Computed values

[r2SCAN+rVV10] ZrCl4 precursor or reactant on an unpassivated cubic TaN (100) surface, distorted, associative (non-dissociative) adsorption at 0.65 nm⁻² (remark: the thin slab distorts; the surface is metastable, as it has a lower form): shortest adsorbate–surface Zr–Ta distance = 2.90 Å, shortest adsorbate–surface Cl–Ta distance = 2.51 Å, shortest adsorbate–surface Zr–N distance = 2.17 Å, largest change in Zr-Cl bond length on adsorption = 0.241 Å
[transition-state theory on optB88-vdW//r2SCAN+rVV10] clean (0001) surface of ruthenium, reaction Hf(NMe2)4 → C8H23HfN4* + H* (by C-H scission; Hf(NMe2)4 = tetrakis(dimethylamido)hafnium) at a full inhibitor layer of trimethylamine (bound by NMe3 → C3H8N* + ½ H2; 3.2 per nm²), surface cell area 1.57 nm², p = 10 Pa (remark: not checked against measurements; assumes that the H is carried off; with estimated vibrations): log10(r_net / s⁻¹) per site at 150 °C, competing reactions neglected = -11.0, log10(r_net / s⁻¹) per site at 250 °C, competing reactions neglected = -10.1, log10(r_net / s⁻¹) per site at 350 °C, competing reactions neglected = -9.6
[r2SCAN] indium zinc oxide (amorphous, 1 In per 1 Zn), In atom (with a share of the trapped electrons; neighbours O at 2.09, 2.15, 2.38 and 2.54 Å; nearest metal Zn at 2.61 Å; 3.06 Å from the defect) at interstitial H (charge -1; as a hydroxyl; nearest metals In at 2.7 Å, In at 2.7 Å, In at 2.9 Å, In at 3.1 Å and Zn at 3.1 Å) (remark: such values missed their lab check, which had only other elements; a learned potential made the glass; it may ionize in a larger cell; metals trap two of the electrons, and in HSE06 such forms are almost never as stable as charge +1; includes a lasting rearrangement of the glass): nuclear quadrupole interaction constant C_Q(¹¹⁵In) = -386 MHz, electric-field-gradient (EFG) asymmetry η = 0.88
[DLPNO-CCSD(T)/CBS//B3LYP-D4 plus ωB97M-V/SMD solvation] the aqueous cleavage of the Si-O bond of SiF3-OSi(OH)3 (a cluster model of SiO2) by HF with H3O⁺, 3 further explicit waters, etchant at 1 mol/L, its parts already together, associative path (remark: this method missed its lab check): effective activation Gibbs energy at 25 °C (maximum rise above the lowest preceding minimum, reactants included) = 50.3 kJ mol⁻¹, log10 of the per-bond transition state theory rate in s⁻¹ at 25 °C with 1 M preformed etchant complex = 4.0
[r2SCAN] a-InGaZnO4 cooled at a rate of 3 × 10¹² K/s, Zn atom (bonded to 4 O at 1.87 to 2.04 Å), non-defective cell, melt-quench realization 5 (remark: such values missed their lab check; a learned potential made the glass): ⁶⁷Zn quadrupolar coupling constant C_Q = -21.4 MHz, electric-field-gradient (EFG) asymmetry η = 0.64
[r2SCAN+rVV10] low-k organosilicate glass (SiCOH) with a 1:3 CH3:Si ratio (Si30C10O55H30 supercell), reaction Si-O + NH3 → Si-NH2 + H-O of one molecule with one Si-O bond, attack on Si bonded to 4 O, cleaving one typical 1.6 Å bond to O that bridges 2 Si at 153° (remark: this method missed its lab check on reaction energies; the glass is a bond-switching model): energy change on reaction, starting from the free gas and the gas-free glass (negative when favoured) = 1.00 eV
[LAK on r2SCAN geometries] a-InGaZnO (In:Ga:Zn = 1:4:1), Ga atom (bonded to 4 O; 2.46 Å from the defect) at interstitial H (charge -1; as a hydroxyl; nearest metals Ga at 2.4 Å, Ga at 2.4 Å, Ga at 2.5 Å, In at 2.7 Å and In at 2.9 Å) (remark: such values missed their lab check; a learned potential made the glass; metals trap two of the electrons, and in HSE06 such forms are almost never as stable as charge +1; includes a lasting rearrangement of the glass; the sign means little, as η is near 1): ⁷¹Ga quadrupolar coupling constant C_Q = 14.7 MHz
[RPBE on r2SCAN+rVV10 geometries] a shorted capacitor of polar (Pca21) HfO2 (001) between O-ended RuO2(100) electrodes, 8 cation planes thick, rutile RuO2 strained to fit the film, abrupt single-domain model, polarization counted from cubic fluorite (remark: not checked against measurements; an electrode reconstructed; sensitive to spin): electric field across the film thickness (negative when opposing the polarisation) = -8.9 MV/cm
[LAK ΔSCF on r2SCAN geometries] gallium zinc oxide (amorphous, 5 Ga per 1 Zn), O atom (neighbours Ga at 1.85 Å (which has 4 O), Ga at 1.88 Å (5 O), Zn at 2.02 Å (4 O)), non-defective cell, melt-quench realization 1 (remark: not checked against measurements; a learned potential made the glass): O 1s core-level binding energy shift relative to the O average in the defect-free film = -0.15 eV
[r2SCAN+rVV10] Mo(110) bearing 8.0 terrace F per nm², etch step *MoOF3 + *F → MoOF4(g) (the Mo is an adatom, and takes F from the terrace), 1.12 nm² slab cell (remark: the reference surface isn't in its lowest form): change in zero-point energy from initial state to transition state = -0.02 eV, ΔZPE for the step to the separated products = 0.01 eV
[r2SCAN-D4//ωB97X-D3(BJ)] gaseous CF2Br, name: bromodifluoromethyl radical (remark: not checked against measurements): vertical ionization energy = 9.72 eV, vertical electron affinity EA_v = 0.55 eV, EA_ad = 2.12 eV, vertical photodetachment energy of the anion = 3.53 eV
[RPBE on rescaled rev-vdW-DF2 geometries] one hafnium atom incorporated on the cobalt sublattice of CoSi at 3.0 Å below the Co/Si-terminated (100) face (remark: the same calculation in rev-vdW-DF2 missed its lab check on pure metals; the clean slab may be magnetic): E_f(Hf_Co) vs. solid Hf and FM bulk Co = 1.62 eV
[LAK + Boltzmann transport with a constant relaxation time] Lu5Ir2 (C2/c), r2SCAN structure, axes b < c < a (remark: the same calculation in r2SCAN missed its lab check on Hall coefficients for a constant mean free path): directional mean of the ordinary Hall coefficient for ωcτ ≪ 1 at 295 K (RH < 0 for electrons) = -6.45 ×10⁻¹⁰ m³/C
[ωB97M-V//PBE0-D3(BJ)] gaseous GeMe: ground-state spin multiplicity (2S+1) = 2
[r2SCAN+rVV10//rev-vdW-DF2] the reaction cyclo[CH(O)CH2CH2CHCHCH]* + O* → cyclo[CCHCH(O)CH2CH2CH]* + OH* on W(110) (remark: not checked against measurements): reaction energy for separately adsorbed reactants and products = 0.71 eV
[a collision-limit estimate on ωB97M-V//PBE0-D3(BJ)] gas-phase reaction BH2Et → BHEt + H (remark: not checked against measurements): upper bound on log10(k∞/s⁻¹) at 200 °C = -31.6, upper bound on log10(k∞/s⁻¹) at 300 °C = -23.1, upper bound on log10(k∞/s⁻¹) at 400 °C = -17.1
[PBEsol] a single Mo adatom on Cu(111) with Al in a quarter of its top layer (remark: the same calculation in r2SCAN+rVV10 missed its lab check on metal adatoms; the added element's arrangement is assumed): energy of adsorption from the free atom (negative for stable adsorption) = -3.083 eV
[PBEsol] Mg and Si co-doped wurtzite AlN (12.5% and 12.5% of cation sites, respectively), zero pressure, one Al36Mg6Si6N48 SQS (remark: the same calculation in r2SCAN+rVV10 missed its lab check): in-plane optical dielectric constant (perpendicular to c) = 4.60, ε∞,∥ = 4.84
[r2SCAN] cubic Y2O3, complex of H in an interstitial position and O-site N, charge 0, atom: Y with 5 O at 2.26 to 2.30 Å, 1 N at 2.31 Å and 1 H at 2.35 Å, 2.3 Å from the defect: ground-state Bader charge of Y = 2.16 e, Bader charge difference Δq of Y (defective minus pristine crystal) = -0.04 e
[ωB97M-V//ωB97X-D3(BJ)] gas-phase dissociative electron attachment e⁻ + ZrCl2(NMe2) → ZrCl2⁻ + NMe2 (remark: not checked against measurements): thermochemical onset at 0 K = 2.54 eV
[ωB97M-V/C-PCM//B3LYP-D4] the aqueous cleavage of the Si-O bond of Si(OH)3-OSi(OSiH3)3 (a cluster model of SiO2) by F⁻, 3 further explicit waters, etchant at 1 mol/L, associative path (remark: this method missed its lab check): effective activation Gibbs energy at 25 °C (maximum rise above the lowest preceding minimum, reactants included) = 40.4 kJ mol⁻¹, log10 k (Eyring, per bond, k in s⁻¹, 25 °C, 1 M etchant) = 5.7
[HSE06-D3(BJ)//r2SCAN+rVV10] α-cristobalite SiO2(101) with 4.9 single silanols per nm², etch step (*CH2)(*O)2SiF + HF(g) → (*CH2)(*O)SiF2 + *OH (HF breaking the Si-O back bond; CH2 in place of one of the site's O neighbours), 1.63 nm² cell: computed Eg of the thin slab before reaction, surface states included = 7.74 eV, pre-reaction highest occupied energy level of the slab with respect to vacuum = -9.10 eV, slab conduction band minimum (CBM) including surface states, relative to vacuum, before reaction = -1.35 eV, computed HOMO–LUMO gap of the thin slab at the transition state, including surface states = 7.48 eV, computed Eg of the thin slab with adsorbed products, surface states included = 7.60 eV
[detailed balance with unit sticking on r2SCAN+rVV10//rev-vdW-DF2] SiCl3CH3 adsorbed on Si-terminated Mo5Si3(110) (remark: the same calculation in rev-vdW-DF2 missed its lab check on binding energies): log10 k_des (s⁻¹) at 200 °C = 11.9, log10 k_des (s⁻¹) at 300 °C = 12.6, log10 k_des (s⁻¹) at 400 °C = 13.0
[HSE06 on r2SCAN geometries] amorphous Ga-Zn oxide (Ga:Zn = 1:1), Zn atom (bonded to 4 O; 3.97 Å from the defect) at interstitial H (charge -1; as a hydroxyl; nearest metals Ga at 2.2 Å, Ga at 2.4 Å, Zn at 2.4 Å, Zn at 2.6 Å and Zn at 2.7 Å) (remark: such values missed their lab check; a learned potential made the glass; metals trap two of the electrons, and in HSE06 such forms are almost never as stable as charge +1; includes a lasting rearrangement of the glass): ⁶⁷Zn quadrupolar coupling constant C_Q = 18.2 MHz
[LC-ωPBE] •N=Si2 center near the Si3N4 interface with polar GaN surfaces, 3.3 Å into the amorphous Si3N4 from interface 2, the N face, (000-1), of GaN against Si3N4, total charge 0, reaction: N• + H2 → N-H + H (remark: one path at one site in one model; the released atom ends up bonded, not free; more than one step, with one saddle converged; not checked against measurements): forward reaction barrier = 0.58 eV
[ωB97M-V/SMD//B3LYP-D4 with 12 explicit outer waters] aqueous [Bi(C2H3O2)(H2O)6]²⁺, dodecahedral, singlet, ligand bound by 2 carboxyl O; ligand, in any protonation state: acetate (remark: a structure keeps a stray imaginary mode): net IAO charge on the outer-sphere waters = 0.54 e
[ωB97M-V/SMD//B3LYP-D4 with no outer waters] aqueous conversion of [In(C2H4N4)(OH)(H2O)4]²⁺ (octahedral, singlet, ligand bound by 1 ring N, protonated at ring N) to [In(C2H4N4)(OH)(H2O)5]²⁺ (pentagonal bipyramidal, singlet, ligand bound by 1 ring N, protonated at ring N), balanced by liquid water; ligand, in any protonation state: 3-amino-1,2,4-triazole (remark: not checked against measurements): ΔG° at 25 °C = 26.7 kJ mol⁻¹
[RPBE + defect scattering theory] Al2Y (Fd-3m) (remark: not checked against measurements; this defect holds the excess only below a site fraction of about 6e-12 at 400 °C): residual resistivity per at.% excess Al in the dilute limit, with Y vacancies as the compensating defect = 56.1 μΩ cm
[rev-vdW-DF2] bond-breaking step that turns adsorbed CH3C(CH2)NC into adsorbed CH3C(CH)NC plus hydrogen adatom on Ni/Si-terminated NiSi(111) (remark: this method missed its lab check; the surface itself rearranges; the barrier may be far too high, as the path may not begin at the reactant's lowest pose): forward activation barrier from the adsorbed reactant = 1.44 eV
[r2SCAN + Boltzmann transport with a constant relaxation time] IrPdB (Fdd2, orthorhombic), DFT-r2SCAN optimised structure, c0 < a0 < b0 (remark: this method missed its lab check on Hall coefficients for a constant mean free path): ordinary Hall coefficient for B ∥ a and ωcτ ≪ 1 at 295 K (RH < 0 for electrons) = -4.01 ×10⁻¹⁰ m³/C, ordinary low-field Hall coefficient RH for B ∥ b at 295 K (negative for electrons) = -0.450 ×10⁻¹⁰ m³/C, low-field ordinary RH (295 K, H ∥ c) = 2.47 ×10⁻¹⁰ m³/C, directional mean of the ordinary Hall coefficient for ωcτ ≪ 1 at 295 K (RH < 0 for electrons) = -0.664 ×10⁻¹⁰ m³/C
[r2SCAN] a-InGaZnO (In:Ga:Zn = 4:1:1), O atom (bonded to 2 In and 1 Ga; to 2 In, 1 Ga and 1 Zn without the defect; 2.47 Å from the defect) at an O vacancy holding two H (charge +2; as one H on metal and a hydroxyl; the missing O was bonded to 3 In and 1 Ga; nearest metals In at 2.2 Å, In at 2.2 Å, In at 2.3 Å, Ga at 2.4 Å and In at 3.1 Å) (remark: not checked against measurements; a learned potential made the glass; without the cell's charged background, about 0.2 eV higher per unit of positive charge; with the core hole its sign may differ): O 1s binding energy shift in the initial-state approximation, relative to the O mean in the pristine film = 0.05 eV, initial-state O 1s core-level binding energy shift relative to the same atom in the defect-free structure = 0.23 eV
[B2GP-PLYP-D3(BJ)//ωB97X-D3(BJ)] capture of a free electron by vapor-phase ZnCl(NSi2H6) with dissociation to ZnCl⁻ + NSi2H6 (remark: not checked against measurements): thermochemical onset at 0 K = 1.85 eV